DFT results

With r2SCAN+rVV10//rev-vdW-DF2, we obtain for atomic H adsorbed on Ru(0001) precovered with 1.9 PhEt per nm² (1.59 nm² cell, PhEt: ethylbenzene) (remark: the same calculation in rev-vdW-DF2 missed its lab check on clean surfaces; the clean surface's cell may differ in width) a weakening of adsorption relative to the clean surface (positive if weaker) of 0.11 eV. With r2SCAN+rVV10//rev-vdW-DF2, we obtain for H2 adsorbed on Mo(110) already carrying 3.6 Br adatoms per square nanometre (supercell area of 1.12 nm²) (remark: the same calculation in rev-vdW-DF2 missed its lab check on clean surfaces; it may split as it lands) a weakening of adsorption relative to the clean surface (positive if weaker) of 0.05 eV.